Simulation summary

HfPtGe [Pnma] by DFT (PBEsol) -> volume 16 Å³ per atom
potassium lanthanum chloride KLaCl$_{4}$ [P4/mmm], at the lattice parameters of KLaBr$_{4}$ by BEEF-vdW -> calculated smallest direct gap 2.350 eV
CeZnIn intermetallic [P6$_{3}$/mmc] by PBEsol+SOC -> density of states within about 0.2 eV of the Fermi level 2.397 states/eV per atom, largest spin moment on one atom 0.592 μB, largest orbital moment on one atom, in size 0.392 μB
Mn3Ge [P63/mmc] by DFT (r2SCAN) -> net magnetic moment 2.5 μB per atom [measured: Mn3Ge (D0_22, I4/mmm): saturation moment per atom 0.23 μB (298 K, composition Mn3.4Ge)]
AuNi$_{4}$In intermetallic [P-6m2] by DFT (PBEsol) -> volume 13 Å³ per atom
YPd$_{2}$Mg$_{3}$ intermetallic [P6/mmm] by DFT-LDA -> density of states within about 0.2 eV of the Fermi level 0.582 states/eV per atom
Zr$_{4}$Ta$_{4}$TeSe$_{3}$ [I4mm] by r2SCAN+D3(BJ) -> bulk modulus 76 GPa
Mn2Fe2PdPt5Ni6 [Fmm2] by DFT (PBEsol) -> volume 13 Å³ per atom
zirconium vanadium carbide ZrV$_{2}$C [Cmcm], (010) in-plane biaxial strain of +2.4% by v2-sregTM -> density of states within about 0.2 eV of the Fermi level 0.776 states/eV per atom
zirconium chromium germanide ZrCr$_{6}$Ge$_{6}$ [P6/mmm], under uniaxial strain of -0.75% in the [0001] direction by DFT (PBEsol) -> density of states within about 0.4 eV of the Fermi level 0.846 states/eV per atom, energy relative to the unstrained cell 0.943 meV/atom, uniaxial stress, positive in tension -2.879 GPa
AuSbO2 [R-3m] by AM05 -> bulk modulus 103 GPa
Fe$_{4}$PtPdNi$_{2}$ intermetallic [Cmmm], pressurized to 5 GPa by r2SCAN+rVV10 -> calculated band gap 0.0 eV
Rh$_{2}$Pt$_{3}$ intermetallic [R-3m] by PET-OMat-S (machine-learned potential) -> volume 15 Å³ per atom
FeCo2B4 [Immm] by DFT (r2SCAN) -> bulk modulus 279 GPa
GdSn$_{3}$ intermetallic [P4/mmm] by hybrid DFT (HSE06) -> density of states within about 0.4 eV of the Fermi level 0.412 states/eV per atom, largest spin moment on one atom 7.194 μB
calcium lead hafnium oxide CaPb$_{2}$Hf$_{3}$O$_{9}$ [Cmmm], pressurized to 3 GPa by GW (G₀W₀@PBE) -> calculated band gap 3.5 eV